| Formula | Space group | Case | Theory | Remark | Result | measured |
|---|---|---|---|---|---|---|
| SnS2 | I4/mmm | - | DFT-LDA | - | electronic density of states near the Fermi level (within about 0.2 eV) 0.508 states/eV per atom | - |
| B₃PAsSb | P3m1, #156 | - | HSE06 hybrid DFT | - | E_f 0.0 eV per atom | - |
| K2Mg3GeP4 | C222 | - | DFT (PBEsol) | - | VRH shear modulus G 13.48 GPa; Hill Young's modulus EH 34.53 GPa; Poisson's ratio (Hill) 0.281; isotropic aggregate VP 4.294 km s⁻¹; vt (polycrystal) 2.372 km s⁻¹ | - |
| Na₂HgSiTe₄ | I4̄2m, #121 | - | vdW-DF3-opt2 | - | c11 29.10 GPa; c12 25.00 GPa; c13 19.34 GPa; c33 39.40 GPa; c44 -5.97 GPa | - |
| wurtzite BeS | P63mc | - | PBEsol on HSE06 bands + SOC | doubtful | isotropically averaged electron mobility μe at 300 K 539.4 cm²/(V s); 300 K electron mobility parallel to the basal plane 443.6 cm²/(V s); mean electron mobility in the plane of strain at 300 K 587.2 cm²/(V s); 300 K electron mobility, perpendicular to the plane of strain 443.6 cm²/(V s) | - |
| GaAl₄N₂P₃ | I4̄m2, #119 | (001)-plane biaxial strain: -0.8% | r2SCAN meta-GGA | - | volume 16 Å³/atom | - |
| MnCo₂Ga₃ | P4/mmm, #123 | (110)-plane biaxial strain: -1.2% | HSE06 hybrid DFT | - | net magnetic moment μ 1.0 μB per atom | - |
| Ca₄BiSe₂I | I4/mmm, #139 | - | DFT-LDA | - | c13 14.48 GPa; c33 95.57 GPa; c44 21.11 GPa; Poisson's ratio (Hill) 0.229; isotropic aggregate VP 4.150 km s⁻¹; vt (polycrystal) 2.460 km s⁻¹ | - |
| Y₃PtGa₃Si₂ | P6̄2m, #189 | - | r2SCAN+SOC | - | calculated bandgap energy 0.0 eV | - |
| HfZr₂ | P6/mmm, #191 | ε_biax = -1.5% in the (0001) plane, all other strains zero | HSE06 hybrid DFT | - | calculated bandgap energy 0.0 eV | unstrained HfZr2 (phase not stated): band gap 0 eV (a metal, no gap) |
| Mg2HgZn5Se8 | P3m1 | +3% uniaxial strain along [11-20] | r2SCAN meta-GGA | - | energy difference ΔE with respect to the unstrained lattice 4.147 meV atom⁻¹; uniaxial tensile stress (negative in compression) 1.793 GPa | - |
| LiSr₂AuO₄ | P4/mmm, #123 | - | r2SCAN+D4 | - | harmonic average of the effective mass of holes over crystal directions 1.325 m0 | - |
| TiIrZn₂ | F4̄3m, #216 | - | DFT (PBEsol) | - | c44 86.64 GPa; orientationally averaged unscreened plasma frequency 4.145 eV; directionally averaged resistivity–mean free path product 10.19 10⁻¹⁶ Ω m²; Poisson's ratio (Hill) 0.412 | - |
| TiTaGaAl | Pmmm, #47 | - | r2SCAN meta-GGA | - | calculated density 8.474 g cm⁻³; mean nearest-neighbour distance 2.801 Å; a-axis lattice constant 3.940 Å; lattice parameter b 3.984 Å; c lattice constant 4.064 Å; average Ta-site bond length (12 nearest neighbors) 2.826 Å | - |
| FrCsAgAlCl₆ | F4̄3m, #216 | - | PBEsol+SOC | doubtful | harmonic average of the effective mass of holes over crystal directions 1.151 m0 | - |
| Tl₂LiIrCl₆ | I4/m, #87 | - | r2SCAN meta-GGA | doubtful | harmonic average of the effective mass of holes over crystal directions 2.217 m0 | - |
| NaMgBN₂ | I4̄m2, #119 | - | DFT (PBEsol) | - | average high-frequency dielectric constant 3.081; static refractive index n(0) averaged over directions 1.755; optical birefringence (extraordinary minus ordinary) 0.233 | - |
| SbInF₆ | R3̄, #148 | - | DFT (PBEsol) | - | c33 35.48 GPa; c44 20.01 GPa; Poisson's ratio (Hill) -0.006; isotropic aggregate VP 2.522 km s⁻¹; vt (polycrystal) 1.789 km s⁻¹; θD from elastic constants 220.9 K | - |
| Cu2SnSiAs4 | I-42m | - | HSE06 hybrid DFT | - | electronic density of states near the Fermi level (within about 0.4 eV) 0.275 states/eV per atom | - |
| Zn3CdO2SeS | P1 | - | SevenNet-0 (machine-learned potential) | - | E_f -1.0 eV per atom | - |
| Ag₂MgSnS₃Se | Cm, #8 | - | DFT (PBEsol) | without LO-TO splitting | highest optical phonon frequency at Γ 332 1/cm | - |
| ordered Mg₀.₅Cd₀.₅S | P3m1, #156 | -1% [11̄00] uniaxial strain | HSE06 hybrid DFT | - | calculated lowest direct bandgap 2.838 eV | - |
| Bi₂ScInO | P4/mmm, #123 | - | r2SCAN+rVV10 | - | electronic density of states near the Fermi level (within about 0.2 eV) 0.435 states/eV per atom | - |
| TiTaZn₄ | P4/mmm, #123 | fixed TiVZn₄ cell | DFT (PBEsol) | - | out-of-plane (c-axis) ρλ product 20.46 10⁻¹⁶ Ω m² | - |
| AlB2-type ZrB2 | P6/mmm | +1% biaxial strain in the (10-10) plane, other dimensions held | DFT-LDA | - | electronic density of states near the Fermi level (within about 0.2 eV) 0.102 states/eV per atom; energy difference ΔE with respect to the unstrained lattice 4.148 meV atom⁻¹; average in-plane stress (tensile positive) 6.559 GPa | - |
| InGaAt6 | C2 | - | HSE06+D3(BJ) | - | B0 18 GPa | - |
| Mg₂Sc₂Ag₃ | R3̄m, #166 | - | PET-MAD-S 1.6 (machine-learned potential) | - | lowest Γ-point phonon frequency excluding acoustic modes (imaginary reported as negative) 55.31 1/cm | - |
| Y₃GaAlN₅ | I4mm, #107 | - | DFT (PBEsol) | - | lowest Γ-point phonon frequency excluding acoustic modes (imaginary reported as negative) -257.5 1/cm | - |
| Zn2Cd3SSe4 | Imm2 | +1.5% biaxial strain in the (001) plane | r2SCAN meta-GGA | - | lowest Γ-point phonon frequency excluding acoustic modes (imaginary reported as negative) 39.67 1/cm | - |
| La₃SnN | Imm2, #44 | - | DFT (PBEsol) | without LO-TO splitting | highest optical phonon frequency at Γ 430 1/cm | - |
| Nb₃Si₂ | P4/mbm, #127 | - | PET-OMat-S (machine-learned potential) | - | E_f -0.7 eV per atom | - |
| Mg2SeTe | I-42d | - | PBE0-1/3+SOC | - | calculated lowest direct bandgap 4.202 eV | - |